With rev-vdW-DF2//r2SCAN+rVV10, we obtain for the reaction C3H9Si* + H2O → C3H10OSi + H* at a full inhibitor layer of (dimethylamino)trimethylsilane (bound by SiMe3(NMe2) + H* → SiC3H9* + C2H7N; 2.0 per nm²) on β-phase Si3N4(0001) covered by 6.0 OH and 6.0 NH per nm² (simulation cell cross-section 1.50 nm²) (remark: r2SCAN+rVV10 missed its lab check on layers' densities and losses; the slab has a lower form) a ΔE‡ (from the adsorbed state) of 1.40 eV, an ETS relative to the separated reactants of 1.09 eV, an E(adsorbed products) − E(separated reactants) of -0.27 eV, a reaction energy from the separated reactants to the separated products of 0.52 eV and an energy required to desorb the gaseous product of 0.79 eV.
Calculations on the reaction aniline → NHPh* + H* (by N-H scission) on hydroxylated wurtzite ZnO(0001) (5.6 bridging OH/nm²) (simulation cell cross-section 1.08 nm²) with r2SCAN+rVV10 (remark: this method missed its lab check on barriers; includes a rearrangement of the surface; the polar slab has an unscreened field) yield a ΔE‡ (from the adsorbed state) of 0.38 eV.
With HSE06-D3(BJ)//r2SCAN+rVV10, we obtain for the etch step (*O)3Si(OH) + H2O(g) → (*O)2Si(OH)2 + *OH (H2O breaking the Si-O back bond) on hydroxylated α-cristobalite SiO2(101) with 4.9 single silanols per nm² (1.63 nm^2 surface supercell) (remark: r2SCAN+rVV10 missed its lab check on barriers) a ΔE‡ relative to the adsorbed state of 1.76 eV, a transition state energy with respect to the separated reactants of 1.05 eV and a barrier height for the reverse reaction of 0.67 eV.
Calculations on the reaction Si2H6(g) → SiH3* + SiH3* (dissociative adsorption; SiH3 goes to the Ge atom and SiH3 to the Si atom) at two bonded surface atoms (bare Si and bare Ge) on otherwise H-terminated Si(110) (periodic surface cell, 1.25 nm²) with rev-vdW-DF2//r2SCAN+rVV10 (remark: r2SCAN+rVV10 missed its lab check on barriers) yield a transition-state energy relative to the adsorbed state of 0.58 eV, an ETS relative to separated reactants of 0.15 eV, a reverse activation barrier Ea(rev) of 2.13 eV and an Ea,overall (largest energy increase from any state to a later one) of 0.58 eV.